Computed values

## C12H12Dy2N2O16 (P-1)
r2SCAN+rVV10 results
electron effective mass m*: 8.60 mₑ

## CuMgO₂ (I4₁/amd, no. 141)
r²SCAN results
electron effective mass m*: 2.90 mₑ